Computed values

When the gas-phase reaction MoOBr3 + SiH4 → Mo(O)HBr2 + SiH3Br is calculated with transition-state theory on PBE0-D3(BJ) (remark: not checked against measurements), the log10 of the pseudo-first-order rate coefficient (s⁻¹) at 200 °C under 100 Pa of the co-reactant is -2.7, the log10 of the pseudo-first-order rate coefficient (s⁻¹) at 300 °C under 100 Pa of the co-reactant is -1.9 and the log10 of the pseudo-first-order rate coefficient (s⁻¹) at 400 °C under 100 Pa of the co-reactant is -1.2. When Sr-substituted polar orthorhombic ZrO2 with Sr on 3.12% of cation sites and 1.56% of the O sites vacant to compensate it ((111) film at +3% biaxial strain, one quasi-random Zr31SrO63 cell, uniform polarization reversal with the polar and spacer layers swapping roles) is calculated with GGA-PBEsol (remark: not checked against measurements), the ferroelectric switching barrier is 16.3 meV per formula unit, the end-point energy difference of the switching path (final minus initial) at fixed dopant arrangement is 8.4 meV per formula unit and the P_s = ΔP/2 along the c axis is 39.8 μC/cm². When the reaction F(g) → F(surface) on originally adsorbate-free Si(100) with buckled dimer rows in p(2×2) order, with 16.9 F nm⁻² added by adsorption (1.18 nm² cell) is calculated with r2SCAN+rVV10 (remark: this method missed its lab check on metals; a rebuilt layer, which a real surface needn't reach), the cumulative average reaction energy up to this coverage, starting from zero is -5.38 eV. When a vacancy on O's site in ZnInGaO4 (R3m) (ordered model, (1 Ga + 3 Zn)-coordinated O site, charge +2, no free-carrier scattering, 1e20 defects/cm³, averaged over directions) is calculated with HSE06 (partly with r2SCAN force constants) + T-matrix and Boltzmann transport (remark: the same calculation in r2SCAN missed its lab check on dopants that give free carriers; the defect's scattering is probably a little low; the real, disordered material conducts heat much less well; a lower structure may have been missed; this charge state may not be the stable one), the lattice contribution to the thermal conductivity at 200 K is 28.7 W/mK, the lattice contribution to the thermal conductivity at 400 K is 13.9 W/mK and the lattice contribution to the thermal conductivity at 600 K is 9.31 W/mK. When aluminum-doped tetragonal HfO2 (space group P42/nmc) with Al on 6.25% of its cation sites and compensating vacancies on 1.56% of its O sites (clamped to the polar phase's (111) plane at -2% biaxial strain, in its own lowest orientation, one quasi-random Hf30Al2O63 cell) is calculated with GGA-PBEsol (remark: not checked against measurements; the tetragonal cell is distorted, and is tetragonal only on average), the average high-frequency dielectric constant ε_∞ is 5.00. When a Ga atom (bonded to 4 O; 3.78 Å from the defect) (the higher in coupling of 2 such) at an O vacancy (charge 0; the missing O was bonded to 2 In and 1 Ga; nearest metals Ga at 1.4 Å, In at 1.8 Å, In at 2.3 Å, Zn at 2.7 Å and Zn at 3.4 Å) in amorphous In-Ga-Zn oxide (In:Ga:Zn = 4:2:3) is calculated with r2SCAN meta-GGA (remark: such values missed their lab check; a learned potential made the glass), the ⁷¹Ga quadrupolar coupling constant C_Q is 17.7 MHz and the quadrupole asymmetry parameter η is 0.36. We ran ωB97M-V/SMD//B3LYP-D4 on the cleavage of the Y–O bond by H2O2 (O–O bond retained) in water for the YF2(H2O)-OY(OH)2(H2O) cluster model of Y2O3 (3 further explicit waters, etchant at 1 mol/L, a path on which the metal first binds the new group) (remark: this method missed its lab check; includes the metal's uptake of water; the metal may hold too few waters; forms with a further bridge, which can be much lower, were left out) and found that its ΔE_el(separated reactants → reactant complex) is -141.7 kJ mol⁻¹, its electronic energy of the first saddle point (Y–O bond making with H transfer) relative to the separated-reactant asymptote is -119.2 kJ mol⁻¹, its reaction intermediate electronic energy (bond not yet cleaved, incoming non-water group coordinated to the metal, zero at infinitely separated reactants) is -162.2 kJ mol⁻¹, its electronic energy of the second transition state relative to the separated reactants (Y-O forms and Y-O breaks) is -117.1 kJ/mol and its electronic energy ΔE of the product complex referenced to the free reactants is -131.4 kJ mol⁻¹. We ran ωB97M-V with measured sublimation enthalpies on the reaction MoHCp(CO)3(g) + 10/3 O3(g) → Mo(s) + 5 CO2(g) + 3 CO(g) + 3 H2(g) (remark: this method missed its lab check) and found that its ΔH_r at 298 K is -26.51 eV. When a single Pt adatom on Cu(100) under 1.5% of biaxial tension is calculated with RPBE (remark: the same calculation in r2SCAN+rVV10 missed its lab check on metal adatoms), the adatom binding energy relative to the free atom (negative = bound) is -4.429 eV. We ran r2SCAN+rVV10//rev-vdW-DF2 on Ni(acac)2 adsorbed on Al/Ni-terminated NiAl(110) precovered with 7.3 CH3 per nm² (1.64 nm² cell, acac: acetylacetonate) (remark: the same calculation in rev-vdW-DF2 missed its lab check on clean surfaces) and found that its surface binding energy of the adsorbate, E_b (negative if bound) is -1.12 eV. We ran ωB97M-V/SMD//B3LYP-D4 on the second transition state in the aqueous cleavage of the Si-N bond of Si(NH2)2-NH in the ring Si(NH2)2NH(SiH2NH) (a cluster model of silicon nitride) by OH⁻ (3 further explicit waters, etchant at 1 mol/L, associative path; at this point: Si-N breaks and H transfer) and found that its Si-N WBO (bond to leaving group) is 0.40, its intrinsic atomic orbital partial charge on the central silicon atom is 1.71 e and its IAO atomic charge on the departing N atom is -1.09 e. When the O-site N dopant in amorphous InGaZnO (In/Ga/Zn = 5/1/6) (at an O site originally bonded to Ga at 1.82 Å, Zn at 1.85 Å, In at 2.06 Å) is calculated with r2SCAN meta-GGA (remark: a learned potential made the glass; not checked against measurements, and a related check on crystals missed; a single hole may be bound too weakly; one site in one model), the effective U parameter (correlation energy) is 0.15 eV.